Q: What does r²SCAN give for Na2 O6 Pu1 Sr3 (C2/m)?
A: The hole effective mass at 14° from the normal to the ab plane is 9.5 mₑ, the effective hole mass along a direction 14° from the a axis is 19 mₑ and the hole eff. mass (b direction) is 26 mₑ.

Task: estimate the r2SCAN+U result for O24 P6 Ti3 V2 W1 (R3).
Answer: average net Bader charge per Ti atom 2.37 e, average net Bader charge per V atom 1.63 e, average net Bader charge per W atom 2.19 e, average net Bader charge per P atom 3.91 e and average net Bader charge per O atom -1.50 e

Task: estimate the r²SCAN result for SrSeO4 (Cmcm).
Answer: second-order elastic constant C44 23.5 GPa, second-order elastic constant C55 5.2 GPa and second-order elastic constant C66 15.8 GPa

Q: What does r²SCAN give for As2 Ca1 Mn1 Pd1 (I-4m2)?
A: The average net Bader charge per Ca atom is 1.45 e, the average net Bader charge per Mn atom is 0.82 e, the average net Bader charge per Pd atom is -0.50 e and the average net Bader charge per As atom is -0.88 e.

Q: What does r²SCAN give for LaRh4Ga6 (P-6m2)?
A: The average net Bader charge per La atom is 1.57 e, the average net Bader charge per Rh atom is -0.95 e and the average net Bader charge per Ga atom is 0.37 e.

Task: estimate the r²SCAN result for HfF4 (C2/c).
Answer: average volume of hafnium atoms by Bader partitioning 9.2 Å3 and average volume of fluorine atoms by Bader partitioning 12.5 Å3

Task: estimate the r²SCAN result for Ca1 Pd9 Zr2 (P4/mmm).
Answer: partial DOS of Ca 3d states at E_F per eV and Ca atom 0.23, partial DOS of Zr 4d states at E_F per eV and Zr atom 0.44 and partial DOS of Pd 4d states at E_F per eV and Pd atom 0.077

Q: What does r²SCAN give for In1 Ni2 Zr2 (Cmmm)?
A: The atomic volume is 17.6 A^3/atom.

Q: What does r2SCAN+rVV10 give for Ag3 Mg1 Sb4 Sr2 (P-4m2)?
A: The atomic volume is 26.4 A^3/atom.

Q: What does r2SCAN+rVV10 give for Ag1 Fr2 I6 Tl1 (Fm-3m)?
A: The atomic volume is 42.1 A^3/atom.

Q: What does r²SCAN give for Al1 Co1 Ni6 (P4/mmm)?
A: The DOS(E_F) is 0.68 per eV per atom.

Task: estimate the r2SCAN+rVV10 result for C6 I4 S4 (P-1).
Answer: average net Bader charge per C atom -0.33 e, average net Bader charge per S atom 0.27 e and average net Bader charge per I atom 0.22 e